Simulation summary

orthorhombic InGaSe2 (Imm2, no. 44)
functional: rev-vdW-DF2
theoretical smallest direct gap: 0.312 eV

(100) tetragonal SrInAlTe4 surface (P4/nbm, no. 125), 12.4 Å thick film
functional: HSE12
theoretical smallest direct gap: 2.303 eV

tetragonal AcZnAsO (P4/nmm, no. 129)
functional: DFT (PBEsol)
theoretical smallest direct gap: 0.265 eV

(010) monoclinic Ta2SnO6 surface (C2/m, no. 12), 5.8 Å thick film
functional: HISS
theoretical smallest direct gap: 4.397 eV